Simulation summary

MACE-MPA-0 (machine-learned potential) gives orthorhombic AgCuBa4O8 (Cmmm, No. 65) a mean atomic volume of 16 Å³ per atom.

HSE06 predicts that a free-standing 2D crystal of Mo2S2SeTe has a computed width of the largest electronic gap close to E_F of 1.870 eV and a computed HOMO-LUMO gap of 1.870 eV.

PBEsol+DMFT gives orthorhombic potassium trifluoromanganate (KMnF3) (Pnma, No. 62) (remark: not the ground state) a largest persistent d-electron local moment in the paramagnet of 4.915 μB and a maximum instantaneous local moment of a d shell of 4.923 μB.

r²SCAN predicts that the (110) surface of Nb4RhPt3 (P4/mmm) (9.9 Å film) has an average DOS within approximately ±0.2 eV of the Fermi level of 0.870 states/eV per atom.

AM05 predicts that a tetragonal caesium pertechnetate(100) slab (slab thickness = 9.0 Å) (remark: doubtful: it includes the strain energy of another functional's geometry) has a surface formation energy of 0.2 J m⁻².

r2SCAN+rVV10 predicts that a free-standing 2D crystal of monoclinic TlMoOI4 (C2, No. 5) (3-layer) (remark: not the ground state) has a cleavage energy E_cl of 0.3 J m⁻².

HSE06 predicts that a neutral Mn vacancy (next to 6 Co and 2 Ni) in Mn6Co5Ni (Immm) (24-atom cell, from the pure elements) (remark: doubtful: it includes the strain energy of another functional's geometry) has a defect formation enthalpy ΔH_f of -0.6 eV.

rVV10 gives monoclinic AlNaP2Se6 (C2, No. 5) (remark: without LO-TO splitting) a highest-frequency Γ mode without LO–TO splitting of 443 cm^-1.